Computed values

vacancy-compensated Co-doped Pca2₁ ZrO2, Co on 6.25% of cation sites and vacancies on 3.12% of O sites, 0 GPa, one Zr30Co2O62 quasirandom supercell, spatially uniform +P to −P switching, tetragonal pathway
functional: r²SCAN
remark: not checked against measurements; probably an upper bound
ferroelectric switching barrier: 24.1 meV per formula unit

wurtzite-type ZnO with magnesium substituted on 33.3% of the cation sites, ε = +1% (biaxial), (0001) film, Zn32Mg16O48 SQS supercell, collective wurtzite-to-wurtzite inversion via the layered-hexagonal geometry
functional: HSE06 on r2SCAN+rVV10 geometries
remark: not checked against measurements
ferroelectric switching barrier: 184.0 meV per formula unit

polar orthorhombic (Pca21) HfO2 with Al on 6.25% of the cation sites, Y on 6.25% of the cation sites and compensating vacancies on 3.12% of the O sites, stress-free, one quasi-random Hf28Al2Y2O62 cell, uniform polarization reversal with oxygen crossing the cation planes, through Pbcm
functional: r²SCAN
remark: not checked against measurements; the polar phase is strongly distorted
ferroelectric switching barrier: 174.1 meV per formula unit
relative energy of the reversed state (initial state = 0, dopants not redistributed): 19.1 meV per formula unit
spontaneous polarisation along c, taken as half the switched charge: 84.9 μC/cm2

wurtzite AlN with oxygen substituted on 12.5% of anion sites and a compensating cation-vacancy concentration of 4.17% of cation sites, stress: 0, cell: Al46N42O6, polarization reversal path: lowest found without constraints, formula units switched: 48
functional: GGA-PBEsol
remark: not checked against measurements
ferroelectric switching barrier: 76.7 meV per formula unit